Simulation summary

We ran DFT-r2SCAN on Sc2Pt2Zn (No. 71) and found that its EFG V_zz (Pt) is 34.4 ×10²¹ V/m² and its (V_xx − V_yy)/V_zz at the Pt site is 0.50.
When NiZrNb amorphous alloy (atomic ratio Ni:Zr:Nb = 55:32:13) is calculated with DFT-r2SCAN (remark: a learned potential made the glass; the density missed its lab check), the elastic modulus is 89.617 GPa, the mean coordination by solid-angle shells is 12.030 and the mean bond length by solid-angle shells is 2.79 Å.
When a-Bi–Ta–Pb–O (17.4 at.% Bi, 12.7 at.% Ta, 6.1 at.% Pb and 63.8 at.% O) is calculated with DFT-r2SCAN (remark: a learned potential made the glass), the static relative permittivity is 27.534.
We ran DFT-r2SCAN on the 193Ir Mössbauer resonance in Zr2MnIr (No. 123) and found that its Mössbauer quadrupole splitting of iridium is 1.83 mm/s, its EFG V_zz (Ir) is 11.9 ×10²¹ V/m² and its (V_xx − V_yy)/V_zz at the Ir site is 0.00.
When Ba3Pd6Al2 (No. 229) is calculated with DFT-r2SCAN, the density of states at the Fermi level is 0.51 per eV per atom and the bare Sommerfeld coefficient is 13.1 mJ/(mol K²).
When Bi6Cu3S10I (No. 62) (with r2SCAN cell and atomic positions) is calculated with G0W0 from HSE06, the calculated band gap E_g is 1.47 eV.
When Ni2RhIr2 (No. 164) is calculated with DFT-r2SCAN, the EFG V_zz (Ir) is 5.52 ×10²¹ V/m², the (V_xx − V_yy)/V_zz at the Ir site is 0.00, the Ir quadrupolar coupling magnitude is 109 MHz and the highest zero-field quadrupole resonance frequency of the Ir nuclei is 54.4 MHz.
When InTeS (No. 14) is calculated with HSE06+SOC, the intrinsic Seebeck coefficient at 600 K is -37 μV K⁻¹ and the intrinsic Seebeck coefficient at 900 K is -19 μV K⁻¹.
We ran GW (G0W0 from r2SCAN) on TiNb3O6 (R-3) and found that its calculated band gap E_g is 1.20 eV.
We ran DD-RSH-CAM on the Ba_Cs defect in Cs3LiTi7O16 (No. 1) (position 1a, x/a = 0.69, y/b = 0.32, z/c = 1.02) (remark: further charges may be stable) and found that its E_CBM - E(+/0) is 1.48 eV.
When a vanadium-on-Li substitution in Li5ReO6 (No. 12) (4g site at (0, 0.32, 0)) is calculated with r2SCAN with HSE06 band edges (remark: further charges may be stable), the E(2+/+) - E_VBM is 2.94 eV, the E_CBM - E(2+/+) is 0.66 eV, the E(+/0) - E_VBM is 3.54 eV and the E_CBM - E(+/0) is 0.06 eV.
We ran DFT-r2SCAN on Sc8IrPd2 (No. 12) and found that its EFG V_zz (Ir) is -14.7 ×10²¹ V/m², its (V_xx − V_yy)/V_zz at the Ir site is 0.59, its Ir quadrupolar coupling magnitude is 290 MHz and its highest zero-field quadrupole resonance frequency of the Ir nuclei is 153 MHz.
When the Cl_O defect in WO3 (No. 14) (4e site at (0.25, 0.18, 0.49), most favorable growth conditions for the defect) is calculated with r2SCAN with HSE06 band edges (remark: further charges may be stable), the defect formation energy ΔH_D,q (q = 0, E_F = E_V) is 1.44 eV.
We ran DFT-r2SCAN on TiZrPtW amorphous alloy (atomic ratio Ti:Zr:Pt:W = 59:24:11:6) (remark: a learned potential made the glass; the density missed its lab check) and found that its mean coordination by solid-angle shells is 12.390 and its mean bond length by solid-angle shells is 2.968 Å.
When Rb3Ag2CaF9 (No. 164) is calculated with r2SCAN shifted to the HSE06 gap, the index of refraction at 589 nm is 0.85.
When GeIr2Se5 (No. 10) is calculated with HSE06+SOC, the intrinsic carrier conc. (T = 600 K) is 8.3e+14 cm⁻³.
When VCrGeC (P-3m1) is calculated with DFT-r2SCAN (remark: With all its spins parallel, the crystal lies 72 meV per spin above this order in r2SCAN, which is far more than in the model. So its spins don't follow the model, and none of these values can be relied on), the antiferromagnetic ordering temperature is 393 K, the molecular-field ordering temperature is 724 K, the magnon bandwidth is 295 meV, the maximum magnon velocity v_max is 15 km s⁻¹ and the slowest spin-wave velocity v_sw is 6.4 km s⁻¹.
We ran r2SCAN+rVV10 on La6IrI10 (No. 2) and found that its ΔH_f is -1.58 eV per atom.
When RbCuScBr6 (No. 1) is calculated with r2SCAN+rVV10 shifted to the HSE06 gap, the direct absorption coefficient at 589 nm is 8.0 per μm.
We ran DFT-r2SCAN on Zr5PtGa2 (No. 140) and found that its EFG V_zz (Pt) is 3.83 ×10²¹ V/m² and its (V_xx − V_yy)/V_zz at the Pt site is 0.00.
We ran r2SCAN+SOC on MnZrI6 (P-31c) and found that its Mn orbital magnetic moment (spin quantization axis along c) is 0.029 μ_B and its μ_orb of Mn (spins ∥ [1 −1 0]) is 0.027 μ_B.
We ran HSE06+SOC on Ba2BiInS5 (No. 36) and found that its Seebeck coefficient S_a of the undoped material at 900 K is -499 μV K⁻¹, its intrinsic Seebeck coefficient along the b axis at 900 K is -31 μV K⁻¹ and its intrinsic Seebeck coefficient along the c axis at 900 K is 1023 μV K⁻¹.
When ordered ZnTe0.2Se0.8 (No. 160) is calculated with DFT-r2SCAN, the hole effective mass including the polaron correction is 0.83 m_e.
We ran DFT-HSE06 on the N_O–Ca_La pair in rhombohedral LaAlO3 (remark: the host may rearrange around Ca_La–N_O(+1); the host may rearrange around Ca_La–N_O(0)) and found that its metastable E(+/0) - E_VBM is 1.86 eV and its metastable E_CBM - E(+/0) is 3.61 eV.